Relaxed structures from a DFT study of the aqueous cleavage of the Ga-N bond of GaF2(H2O)-NHGa(OH)2(H2O) (a cluster model of GaN) by H2O2 (keeping its O-O bond); 3 further explicit waters

They can include metastable forms and fragments. Learned potentials proposed many of the starting structures.

The reactants' complex (2 F, 2 Ga, 15 H, 1 N and 9 O atoms, singlet), relaxed in B3LYP-D4 in a continuum of water:
29
pbc="F F F"
O -2.132 -0.088 2.059
Ga -0.989 0.506 0.754
O -1.519 -0.302 -0.918
O -0.84 2.288 0.311
N 0.776 -0.215 1.208
Ga 2.081 -0.634 -0.173
O 2.169 0.723 -1.418
F 3.698 -0.935 0.599
F 1.631 -2.234 -0.939
O -0.113 1.107 -2.65
O -0.446 2.479 -2.356
O -1.793 -2.807 1.916
O 1.869 2.991 0.254
O -1.017 -2.811 -0.711
H -3.05 0.19 1.915
H -1.036 0.135 -1.682
H -1.55 2.842 0.67
H -0.038 -2.767 -0.76
H 1.222 0.449 1.853
H 2.944 0.656 -1.997
H 0.805 0.989 -2.247
H 0.623 -1.068 1.759
H -0.647 2.46 -1.376
H -1.344 -1.313 -0.934
H -1.119 -3.039 2.573
H 2.105 2.281 -0.379
H 0.903 2.858 0.371
H -1.233 -2.902 0.251
H -1.958 -1.839 2.046

The products' complex (2 F, 2 Ga, 15 H, 1 N and 9 O atoms, singlet), relaxed in B3LYP-D4 in a continuum of water:
29
pbc="F F F"
O -2.642 1.009 2.259
Ga -1.332 0.937 0.996
O -1.76 -0.363 -0.374
O -1.078 2.479 0.017
N 0.432 0.366 1.655
Ga 1.374 -0.199 -2.154
O 1.242 -2.013 -1.909
F 2.106 0.621 -0.68
F 2.444 0.325 -3.52
O -0.378 0.412 -2.429
O -0.363 1.864 -2.51
O 0.114 -2.391 2.46
O 1.592 3.265 0.143
O -0.635 -2.71 -0.162
H -2.648 0.218 2.819
H -1.316 -0.071 -1.238
H -1.817 3.104 0.07
H 0.099 -2.533 -0.821
H 0.401 -0.604 2.028
H 0.771 0.984 2.399
H 2.105 -2.441 -1.797
H 1.121 0.394 0.888
H -0.642 2.135 -1.589
H -1.421 -1.304 -0.223
H -0.121 -2.641 1.536
H 0.621 3.114 0.15
H 1.935 2.413 -0.184
H -1.122 -3.48 -0.492
H 0.921 -2.888 2.661

An intermediate (2 F, 2 Ga, 15 H, 1 N and 9 O atoms, singlet), relaxed in B3LYP-D4 in a continuum of water:
29
pbc="F F F"
O -1.197 0.041 3.138
Ga -0.819 0.092 1.348
O -2.061 -1.068 0.422
O -0.913 1.726 0.479
N 0.962 -0.641 1.03
Ga 1.616 -0.584 -0.836
O 2.675 1.139 -0.332
F 0.805 -2.26 -1.277
F 3.254 -1.202 -1.393
O 0.452 0.256 -2.088
O 0.297 1.691 -1.953
O -2.082 -0.523 -2.102
O 1.381 3.051 0.926
O -0.962 -3.419 0.27
H -2.084 0.38 3.333
H -2.15 -0.821 -0.564
H -1.762 2.18 0.591
H -1.467 -4.084 -0.223
H 1.624 -0.156 1.646
H 2.201 1.894 0.138
H 3.159 1.534 -1.074
H 0.957 -1.618 1.343
H -0.221 1.771 -1.108
H -1.74 -2.03 0.418
H -2.596 0.262 -2.342
H 0.47 2.662 0.859
H 1.592 3.058 1.872
H -0.268 -3.087 -0.356
H -1.122 -0.245 -2.166

An intermediate (2 F, 2 Ga, 15 H, 1 N and 9 O atoms, singlet), relaxed in B3LYP-D4 in a continuum of water:
29
pbc="F F F"
O -1.593 -1.92 -1.565
Ga -0.471 -0.495 -1.894
O -0.221 0.101 -3.608
O -1.263 1.075 -1.103
N 1.2 -0.935 -0.965
Ga 1.776 -0.006 0.662
O 0.749 0.858 1.959
F 3.391 -0.612 1.265
F 2.414 1.533 -0.234
O 0.867 -1.804 1.738
O 0.764 -1.494 3.142
O -1.832 0.722 1.418
O 0.431 3.039 -1.112
O -1.634 -2.034 1.131
H -2.458 -1.821 -1.989
H 0.26 -0.542 -4.15
H -1.565 0.969 -0.144
H -0.646 1.884 -1.131
H 1.187 -1.945 -0.782
H 1.09 1.741 2.167
H 1.958 -0.792 -1.642
H -0.112 -1.945 1.467
H 0.703 -0.504 3.092
H -2.386 1.358 1.894
H -0.89 0.856 1.731
H 1.239 2.546 -0.818
H 0.629 3.353 -2.007
H -1.9 -1.112 1.338
H -1.687 -2.075 0.139

An intermediate (2 F, 2 Ga, 15 H, 1 N and 9 O atoms, singlet), relaxed in B3LYP-D4 in a continuum of water:
29
pbc="F F F"
O -1.603 1.333 3.42
Ga -0.449 1.059 2.021
O 1.286 0.738 2.667
O -0.368 2.401 0.71
N -0.731 -0.47 0.83
Ga 0.692 -0.922 -0.521
O -0.39 -0.44 -2.154
F 0.173 -2.746 -0.575
F 2.279 -1.308 -1.464
O 1.942 -1.23 1.219
O 3.351 -1.212 0.907
O -1.809 -2.724 -2.355
O -1.767 1.743 -1.551
O 1.425 1.027 -0.583
H -2.475 1.622 3.112
H 1.328 0.606 3.626
H -0.935 0.392 -2.002
H -0.232 3.301 1.041
H -1.605 -0.337 0.312
H -1.019 -1.174 -2.386
H -0.879 -1.316 1.389
H -1.718 2.459 -2.202
H 3.301 -1.242 -0.082
H -1.124 -2.982 -1.694
H -1.629 -3.268 -3.137
H -1.317 2.093 -0.74
H 1.804 -0.434 1.875
H 0.812 1.726 -0.201
H 1.66 1.305 -1.482

The products' complex (2 F, 2 Ga, 15 H, 1 N and 9 O atoms, singlet), relaxed in B3LYP-D4 in a continuum of water:
29
pbc="F F F"
O -0.881 0.996 2.797
Ga -1.374 -0.028 0.981
O -1.579 -0.947 -0.844
O -1.498 1.607 0.095
N 0.377 -0.962 1.294
Ga 1.642 0.283 -2.044
O 2.054 -1.506 -2.023
F 1.89 0.913 -0.334
F 2.722 1.301 -3.086
O -0.15 0.54 -2.524
O -0.478 1.942 -2.286
O 1.336 2.277 2.027
O -2.81 -0.818 1.821
O 0.095 -3.022 -0.95
H 1.234 3.227 1.862
H -1.126 -0.385 -1.54
H -1.311 2.353 0.682
H 0.837 -2.546 -1.414
H 0.388 -1.9 0.878
H 0.588 -1.054 2.291
H 2.416 -1.811 -2.87
H 1.139 -0.426 0.857
H -0.876 1.89 -1.358
H -1.098 -1.819 -0.9
H -1.579 1.597 3.104
H 1.537 1.888 1.151
H -3.33 -1.343 1.196
H -0.086 -3.816 -1.474
H -0.08 1.567 2.611

The reactants' complex (2 F, 2 Ga, 15 H, 1 N and 9 O atoms, singlet), relaxed in B3LYP-D4 in a continuum of water:
29
pbc="F F F"
O -2.221 1.606 2.543
Ga -1.355 0.894 1.08
O -2.465 -0.113 -0.052
O -0.555 2.21 -0.014
N 0.096 -0.265 1.653
Ga 1.717 -0.649 0.501
O 0.681 -1.005 -1.202
F 2.997 -0.206 1.802
F 1.72 -2.495 0.841
O -1.964 0.694 -2.544
O -0.582 1.08 -2.378
O 3.409 -0.936 -0.78
O 1.878 1.312 -0.166
O -1.449 -2.502 -0.687
H -2.93 2.213 2.283
H -2.206 0.332 -1.638
H -0.793 3.121 0.211
H -3.404 -0.025 0.172
H 0.46 0.098 2.54
H -0.066 -1.651 -1.036
H 0.262 -0.223 -1.653
H -0.302 -1.181 1.884
H -0.604 1.694 -1.583
H -1.327 -3.051 0.103
H 4.173 -1.295 -0.299
H 2.523 1.788 0.381
H 1.006 1.81 -0.089
H -1.933 -1.691 -0.373
H 3.235 -1.564 -1.501
